Within DD-PBE0 on HSE06 geometries, Nb on Mg's site in MgO (space group Fm-3m) (charge +2, spin 1/2, about D4h symmetry, nucleus: Nb with 6 O at 2.00 to 2.09 Å, part of the defect and with the most spin) is found to have a spin-up minus spin-down electron count in the atom's Voronoi cell of 0.768 electrons. The band of the rock of CH3 bonded to N (mixed with the antisymmetric N-C stretch of CH3 bonded to N; the 3rd highest in wavenumber of 3 such; 2 modes per cell) at the reacting site before the step NMe2* → NMe* + CH3* (earlier: NMe2 is adsorbed alone) on clean Ru(0001) (slab model with a cell area of 1.0 nm²) was studied in PBEsol (remark: such values missed their lab check in r2SCAN+rVV10), where its mean harmonic wavenumber weighted by IR intensity equals 1013 cm⁻¹.